WPd<sub>2</sub> in I4/mmm, tetragonal by LDA => density of states within about 0.2 eV of the Fermi level 0.709 states/eV per atom, mean Fermi velocity 1.884 10⁵ m/s